Calculated properties

When an As substitutional on Si in beta-trisilicon tetranitride (charge 0, spin 1/2, about Cs symmetry, nucleus: N with 2 Si at 1.68 to 1.71 Å and 1 As at 1.93 Å, 1.93 Å from the atom with the most spin, mean of 2 alike) is calculated with DD-PBE0 on HSE06 geometries (remark: this charge is never the stable one), the isotropic hyperfine parameter A$_{iso}$ of ¹⁴N is 92.0 MHz, the b(¹⁴N) in A∥ = a + 2b is 11.0 MHz, the e²Qq/h (¹⁴N) is -2.52 MHz and the N↑ − N↓ in the atom's Voronoi cell is 0.224 electrons. When N on O's site next to interstitial H in alpha-quartz SiO2 (P3221) (charge -1, spin 1/2, about C1 symmetry, nucleus: N with 1 H at 1.08 Å and 2 Si at 1.67 Å, part of the defect, 1.08 Å from the atom with the most spin) is calculated with r2SCAN on HSE06 geometries (remark: this charge is never the stable one; in a test radical the isotropic part was over 25% off the all-electron value), the isotropic hyperfine parameter A$_{iso}$ of ¹⁴N is 64.8 MHz and the b(¹⁴N) in A∥ = a + 2b is 3.69 MHz. When an As substitutional on Al in 2H-aluminium nitride (charge +1, spin 1/2, about Cs symmetry, nucleus: N with 3 Al at 1.88 to 1.91 Å and 1 As at 2.04 Å, with the most spin) is calculated with DD-PBE0 on HSE06 geometries (remark: this charge is never the stable one), the isotropic hyperfine parameter A$_{iso}$ of ¹⁴N is 77.4 MHz, the b(¹⁴N) in A∥ = a + 2b is 13.0 MHz, the e²Qq/h (¹⁴N) is 2.22 MHz and the N↑ − N↓ in the atom's Voronoi cell is 0.261 electrons. When B on Si's site in Si2N2O (Cmc21) (charge 0, spin 1/2, about C1 symmetry, nucleus: N with 1 B at 1.70 Å and 2 Si at 1.79 to 1.81 Å, with the most spin) is calculated with PBEsol on HSE06 geometries, the isotropic hyperfine parameter A$_{iso}$ of ¹⁴N is 14.4 MHz, the b(¹⁴N) in A∥ = a + 2b is 24.5 MHz, the e²Qq/h (¹⁴N) is 1.60 MHz and the N↑ − N↓ in the atom's Voronoi cell is 0.520 electrons. When N on C's site next to O on C's site in 4H-SiC (P63mc) (4H polytype, charge 0, spin 1/2, on the hexagonal site of C and the quasi-cubic site of C, about Cs symmetry, nucleus: N with 3 Si at 1.78 to 1.79 Å, part of the defect, 2.73 Å from the atom with the most spin) is calculated with DD-PBE0 on HSE06 geometries (remark: this charge is never the stable one), the isotropic hyperfine parameter A$_{iso}$ of ¹⁴N is 33.7 MHz, the b(¹⁴N) in A∥ = a + 2b is 2.69 MHz, the e²Qq/h (¹⁴N) is -2.05 MHz and the N↑ − N↓ in the atom's Voronoi cell is 0.076 electrons. We ran HSE06 on a N substitutional on O adjacent to a H interstitial in baddeleyite (zirconium(IV) oxide) (charge +1, spin 1/2, on the O site with 3 Zr at a mean 2.09 Å, about C1 symmetry, nucleus: N with 1 H at 1.03 Å and 3 Zr at 2.21 to 2.37 Å, part of the defect and with the most spin) (remark: this charge is never the stable one) and found that its isotropic hyperfine parameter A$_{iso}$ of ¹⁴N is 24.0 MHz, its b(¹⁴N) in A∥ = a + 2b is 38.1 MHz, its e²Qq/h (¹⁴N) is 4.83 MHz, its electric field gradient asymmetry parameter is 0.79, its N↑ − N↓ in the atom's Voronoi cell is 0.748 electrons and its PAW-sphere s spin population of the atom is 0.019 electrons. We ran HSE06 on Ge on Ga's site next to a vacancy of Ga in wurtzite GaN (P63mc) (charge 0, spin 1, about C1 symmetry, nucleus: N with 3 Ga at 1.92 to 1.93 Å, with the most spin) and found that its isotropic hyperfine parameter A$_{iso}$ of ¹⁴N is 18.3 MHz, its b(¹⁴N) in A∥ = a + 2b is 19.3 MHz, its e²Qq/h (¹⁴N) is 4.20 MHz, its electric field gradient asymmetry parameter is 0.03, its N↑ − N↓ in the atom's Voronoi cell is 0.850 electrons and its PAW-sphere s spin population of the atom is 0.024 electrons. We ran DD-PBE0 on HSE06 geometries on a H interstitial adjacent to a H interstitial in h-boron nitride (at the measured lattice, charge -1, spin 1/2, about C2h symmetry, nucleus: N with 3 B at 1.44 to 1.45 Å, 3.49 Å from the atom with the most spin, mean of 2 alike) (remark: this charge is never the stable one) and found that its isotropic hyperfine parameter A$_{iso}$ of ¹⁴N is 0.06 MHz, its b(¹⁴N) in A∥ = a + 2b is 0.24 MHz, its e²Qq/h (¹⁴N) is -0.14 MHz and its N↑ − N↓ in the atom's Voronoi cell is 0.004 electrons. When interstitial N in wurtzite ZnO (P63mc) (charge +1, spin 1, about Cs symmetry, nucleus: N with 1 O at 1.25 Å and 2 Zn at 2.07 Å, part of the defect and with the most spin) is calculated with r2SCAN on HSE06 geometries (remark: in a test radical the isotropic part was over 25% off the all-electron value), the isotropic hyperfine parameter A$_{iso}$ of ¹⁴N is 35.1 MHz and the b(¹⁴N) in A∥ = a + 2b is -16.7 MHz. We ran DD-PBE0 on HSE06 geometries on a C substitutional on O adjacent to a N substitutional on O in monoclinic hafnium(IV) oxide (P2$_{1}$/c) (charge +2, spin 1/2, on the O site with 3 Hf at a mean 2.08 Å and the O site with 3 Hf at a mean 2.08 Å, about C1 symmetry, nucleus: N with 1 C at 1.24 Å and 3 Hf at 2.25 to 2.63 Å, part of the defect, 1.24 Å from the atom with the most spin) and found that its isotropic hyperfine parameter A$_{iso}$ of ¹⁴N is 0.27 MHz, its b(¹⁴N) in A∥ = a + 2b is 10.8 MHz, its e²Qq/h (¹⁴N) is 2.15 MHz and its N↑ − N↓ in the atom's Voronoi cell is 0.216 electrons. When a N substitutional on O in A-lanthanum sesquioxide (charge 0, spin 1/2, on the O site with 6 La at a mean 2.73 Å, about D3d symmetry, nucleus: N with 6 La at 2.76 to 2.77 Å and 6 O at 3.14 to 3.15 Å, part of the defect and with the most spin) is calculated with HSE06, the isotropic hyperfine parameter A$_{iso}$ of ¹⁴N is 12.4 MHz, the b(¹⁴N) in A∥ = a + 2b is 35.6 MHz, the e²Qq/h (¹⁴N) is 6.27 MHz, the electric field gradient asymmetry parameter is 0.00, the N↑ − N↓ in the atom's Voronoi cell is 0.899 electrons and the PAW-sphere s spin population of the atom is 0.016 electrons. When a N substitutional on O adjacent to a F interstitial in bixbyite diindium trioxide (charge -1, spin 1/2, about C1 symmetry, nucleus: N with 3 In at 2.13 to 2.19 Å, part of the defect and with the most spin) is calculated with HSE06 (remark: a lower, rearranged state exists), the isotropic hyperfine parameter A$_{iso}$ of ¹⁴N is 23.4 MHz, the b(¹⁴N) in A∥ = a + 2b is 36.9 MHz, the e²Qq/h (¹⁴N) is 5.29 MHz, the electric field gradient asymmetry parameter is 0.06, the N↑ − N↓ in the atom's Voronoi cell is 0.849 electrons and the PAW-sphere s spin population of the atom is 0.019 electrons.